Calculations on Se substituting for Ta (Se_Ta) in Ba3O9SrTa2 [P-3m1, #164] (1 in 4) with GGA-PBEsol yield a net magnetic moment of the simulation cell (spin only) of 1 μ_B and a maximum spin magnetic moment on a single atom of 0.160 μ_B.
With GGA-PBEsol, we obtain for Cl substituting for S (Cl_S) (site 1 of 2) in ordered Hg0.5Zn0.5S [Pna2_1, #33] (1 in 16) a ΔE_sub of 0.40 eV.
Calculations on the (10-10) surface of Ga2AlSb3 [P63mc] (3.7 Å film) with HISS+SOC (remark: doubtful: it includes the strain energy of another functional's geometry) yield a surface energy γ of 0.46 J/m2.
Calculations on AuCuF6 [P21/c] with TASK yield a calculated Eg (direct) of 0.411 eV.
With r²SCAN, we obtain for Ti substituting for Sc (Ti_Sc) in Al8NiSc2 [P4/mmm, #123] (1 in 8) a ΔE_sub of 0.40 eV.
With r²SCAN, we obtain for Ti substituting for Zr (Ti_Zr) in AsPd5Zr [P4/mmm, #123] (1 in 4) a DOS near EF (about ±0.4 eV) of 0.413 states/eV per atom.
Calculations on Al2Ga2Mn3(100) surface [C2/m, #12] (8.1 Å film) with SevenNet-l3i5 (machine-learned potential) yield a surface energy γ of 1.08 J/m2.
With mBEEF, we obtain for Cu2GaTi(110) surface [Fm-3m, #225] (8.4 Å film) a calculated band-gap energy of 0.00 eV.
Calculations on Cd3K3Na3PbS12Sn2 [C2, #5] with PET-OMAD-S (machine-learned potential) yield a formation energy from the elements of -0.78 eV/atom.
With SevenNet-l3i5 (machine-learned potential), we obtain for MgNiPt2(100) surface [I4/mmm, #139] (5.9 Å film) a surface energy γ of 1.68 J/m2.
With BEEF-vdW, we obtain for N substituting for C (N_C) in C2RuU2 [I4/mmm, #139] (1 in 10) a DOS near EF (about ±0.4 eV) of 1.351 states/eV per atom, a spin polarisation in the vicinity of the Fermi level of 51.96 %, a net magnetic moment of the simulation cell (spin only) of 8.304 μ_B and a maximum spin magnetic moment on a single atom of 0.984 μ_B.
Calculations on In substituting for Zn (In_Zn) (site 3 of 4) in ordered ZnS0.875Se0.125 [P-4m2, #115] (6.25% In) with HSE06 (remark: doubtful) yield a calculated widest DOS gap near the Fermi level EF of 2.215 eV, a net magnetic moment of the simulation cell (spin only) of 0.111 μ_B and a maximum spin magnetic moment on a single atom of 0.032 μ_B.
Calculations on ZrTiSb2 [P21] with PET-OMat-S (machine-learned potential) yield a GH of 51.19 GPa, an aggregate Young's modulus Y (VRH) of 131.7 GPa, a ν (Hill average) of 0.286, an isotropic aggregate VP of 4.807 km s⁻¹, a transverse acoustic velocity vT in polycrystalline form of 2.631 km s⁻¹ and a Debye temperature from elastic constants of 314.2 K.
With N12, we obtain for the neutral Cu vacancy (V_Cu) in Cu4La4O4SSe3 [P4mm, #99] (32-atom cell, from the pure elements) (remark: doubtful: it includes the strain energy of another functional's geometry) a defect formation energy of 0.46 eV.
Calculations on InSiTe3 [P-31m, #162] with r2SCAN+D3(BJ) yield a cell parameter a of 7.083 angstrom and a unit-cell edge length c of 7.219 angstrom.
Calculations on Br substituting for I in a sheet of AcPtI (5.56% Br) with HSE06 (remark: doubtful: the step to a band edge, which was taken from another method's bands, may not hold here) yield an ionisation energy of 5.00 eV.
Calculations on Al substituting for Co (Al_Co) (site 1 of 3) in Co3La2NiSi4 [C222, #21] (1 in 9) with GGA-PBEsol yield a DOS near EF (about ±0.4 eV) of 0.763 states/eV per atom, a spin polarisation in the vicinity of the Fermi level of -0.84 %, a net magnetic moment of the simulation cell (spin only) of 3.852 μ_B and a maximum spin magnetic moment on a single atom of 0.666 μ_B.
With HSE06, we obtain for Ge2Sc [Cmcm, #63] a DOS near EF (about ±0.2 eV) of 0.322 states/eV per atom.
Calculations on NaNiO2 [Pmmn] with HSE06 (remark: doubtful: it includes the strain energy of another functional's geometry) yield a formation energy from the elements of -1.16 eV/atom.
Calculations on N substituting for O (N_O) (2-fold site) in LiNbO3 [Pm, #6] (1 in 18) with LDA yield a net magnetic moment of the simulation cell (spin only) of 1 μ_B and a maximum spin magnetic moment on a single atom of 0.250 μ_B.
Calculations on ferroelectric LiO3Ta with revTPSS yield a calculated widest DOS gap near the Fermi level EF of 3.877 eV and a calculated electronic gap between occupied and empty levels of 3.877 eV. Experiment gives it a band gap of 4.7 eV.
With WC, we obtain for BaCdAsF [P4/nmm] (remark: doubtful: it includes the strain energy of another functional's geometry) a formation energy from the elements of -1.98 eV/atom.
With LDA, we obtain for a (111) slab of AuGa2 (about 10 Å thick) a DOS near EF (about ±0.2 eV) of 0.421 states/eV per atom.
Calculations on Ni5Si [Cmmm] with GGA-PBEsol yield a formation energy from the elements of -0.33 eV/atom.